DFT results

InSeF (C2/m)
functional: r2SCAN+rVV10
electron mass 6° off the c-axis: 0.22 mₑ
conduction-band effective mass 6° off the bc-plane normal: 0.26 mₑ
electron m* (∥ b): 0.28 mₑ